Calculated properties

Al1 S4 Sr1 V1 in P4/nbm / GW (G₀W₀@r²SCAN) / theoretical band-gap energy: 1.94 eV
Ga1 Mn1 S1 Sb1 in R3m / PET-OMat-S (machine-learned potential) (remark: not the ground state; without LO-TO splitting) / top zone-centre optical mode: 262 cm⁻¹
Co6 Pb4 Si2 Zr1 in P-6m2 / LDA (remark: doubtful: it includes the strain energy of another functional's geometry) / formation energy: 0.04 eV atom⁻¹
tantalum arsenide in Fm-3m / r2SCAN / mean density of states in a window of roughly ±0.2 eV centred on EF: 0.757 states/eV per atom / Fermi velocity averaged over the Fermi surface: 6.493 10⁵ m/s / VRH shear modulus G: 55.92 GPa / Young's modulus E in the Hill approximation: 150.9 GPa / C11: 386.7 GPa / C12: 57.19 GPa
Au3 In3 Pd2 in P-62m / MACE-MPA-0 (machine-learned potential) / formation energy: -0.31 eV atom⁻¹
B4 Co1 Ni7 in Cmm2 / optB86b-vdW / theoretical band-gap energy: 0.00 eV
ordered Hf0.5Zr0.5V3Ge2 in Amm2, biaxially strained by -2.4% in the (001) plane / PBEsol / total energy per atom referenced to zero strain: 16.93 meV per atom / ⟨σ∥⟩ (tension positive): -7.458 GPa
Ba1 Ga1 Pd2 in Pmmn / PBEsol / volume: 22.9 Å3/atom
indium(III) selenide in R-3m, at a pressure of 2 GPa / PBEsol (remark: doubtful) / mean density of states in a window of roughly ±0.2 eV centred on EF: 0.836 states/eV per atom
Mo1 Se6 V1 W1 in P3m1 / LDA / net magnetic moment μ: 0.00 μB per atom
Cl6 Cs1 Fe1 Mn1 in P-31c / HSE12s (remark: not the ground state) / theoretical band-gap energy: 3.17 eV
Li1 Nb1 Pt2 in P4/mmm / MACE-MPA-0 (machine-learned potential) / VRH shear modulus G: 70.00 GPa / Young's modulus E in the Hill approximation: 178.2 GPa / C11: 236.8 GPa / C12: 85.71 GPa / C13: 93.85 GPa / C33: 167.4 GPa